DFT results

With r²SCAN+rVV10, we obtain for rhombohedral Dy3Mg8 (No. 166) a mean atomic volume of 24.5 Å3/atom.
Calculations on Zr3Sn4Sb2 (C2) with r2SCAN yield a mass per unit volume of 8.04 g/cm^3, an energy above the lowest-energy combination of other phases of 20 meV atom⁻¹, a cohesion energy of 4.40 eV atom⁻¹ and a DOS(E_F) of 0.33 per eV per atom.
With r²SCANh, we obtain for tetragonal silver aluminum telluride (No. 122) a magnetization M of 0.00 μ_B/atom.
Calculations on In2AlP3 (I-4m2) with HSE06 yield a magnetization M of 0.00 μ_B/atom.
Calculations on tetragonal AgZn2InTe4 (No. 82) with HSE06 yield a computed minimum direct band gap of 1.29 eV, a computed SOC-corrected band gap of 1.01 eV, a mass per unit volume of 5.71 g/cm^3 and an energy above the lowest-energy combination of other phases of 9 meV atom⁻¹.
Calculations on orthorhombic Cu2ZnGeSe2S2 (No. 31) with r2SCAN yield a κ_L along a at room temperature (BTE, r2SCAN) of 6.38 W/mK, a BTE-calculated b-direction phonon thermal conductivity κ_ph at room temperature in r2SCAN of 4.71 W/mK, a lattice thermal conductivity κ_L in the c direction at room temperature from the phonon BTE with the r2SCAN functional of 6.61 W/mK, a Λ_50 at room temperature (phonon BTE, r2SCAN) of 188.9 nm, a direction-averaged phonon thermal conductivity of the isotopically pure crystal at room temperature from the Boltzmann transport equation with r2SCAN of 5.95 W/mK and a Γ_4ph/Γ_total of heat-carrying phonons at room temperature (r2SCAN, BTE) of 11.0 %.
With r2SCAN, we obtain for δ-dinickel silicide a magnetization M of 0.00 μ_B/atom.
Calculations on KLi2As (Pmmn) with r2SCAN yield a mass per unit volume of 2.28 g/cm^3, an energy above the lowest-energy combination of other phases of -11 meV atom⁻¹ and a cohesion energy of 2.44 eV atom⁻¹.
Calculations on orthorhombic Zr2TiC3 (No. 71) with r2SCAN yield a magnetization M of 0.00 μ_B/atom.
With r²SCAN+U, we obtain for monoclinic Ba2SrY2Cu2PtO10 (No. 12) (remark: without scattering by spins) a κ_ph,a (300 K, r2SCAN+U BTE) of 3.71 W/mK, a b-axis κ_L at room temperature from the phonon BTE with r2SCAN+U of 4.40 W/mK, a c-axis lattice thermal conductivity at room temperature from the Boltzmann transport equation with r2SCAN+U of 3.80 W/mK, a maximum directional κ_L at room temperature from the r2SCAN+U phonon Boltzmann transport equation of 4.40 W/mK and a κ_l,avg (300 K, isotopically pure, BTE, r²SCAN+U) of 3.87 W/mK.
Calculations on high-pressure monoclinic niobium trisulfide with r²SCAN+rVV10 yield a ΔE_f of -0.97 eV atom⁻¹.
Calculations on spinel magnesium orthogermanate with AMSET without the carriers' screening of phonons (r²SCAN's bands fitted to HSE06's, with spin-orbit coupling) yield an AMSET electron drift mobility at T = 900 K of 14 cm²/Vs, an n-type PF_max at 900 K calculated with AMSET of 2.4 μW/(cm K²), an AMSET thermopower at n = 10¹⁹ cm⁻³ and T = 900 K of -279 μV K⁻¹, a zT_max (n-type, 900 K, assumed κ_lat) of 0.18, an AMSET-calculated n-type mobility at 900 K along the axis with the second-highest mobility of 14 cm²/Vs and a 1/τ_POP (electrons, pure crystal, 900 K) of 335.1 per ps.
With derived from AMSET without the carriers' screening of phonons (r²SCAN's bands fitted to HSE06's, with spin-orbit coupling), and from the phonons' Boltzmann equation (r²SCAN+U+rVV10), we obtain for rhombohedral ZrGeO3 (No. 148) a maximum p-type thermoelectric figure of merit at 600 K (κ_L scaled from 300 K) of 0.0359.
Calculations on a perovskite YTiO3(001) slab with r2SCAN yield a surface energy γ of 1.44 J/m^2.
With Boltzmann equation in the hybrid HSE06, we obtain for orthorhombic CaAgPO4 (No. 63) a κ_C/(κ_P + κ_C) at room temperature (phonon BTE, HSE06) of 18.06 %, a max-to-min anisotropy ratio of the phonon thermal conductivity at room temperature from HSE06 BTE calculations of 1.61, a κ_L along the lowest-κ direction at room temperature (HSE06, BTE) of 1.88 W/mK, a HSE06 mean relative line width of the phonon modes at room temperature from the Peierls-Boltzmann equation of 4.22 % and an average lattice thermal conductivity at room temperature (HSE06) of 2.36 W/mK.
With r²SCAN+rVV10, we obtain for a cubic ordered In0.75Ga0.25Sb(100) slab (No. 215) a surface energy γ of 0.71 J/m^2.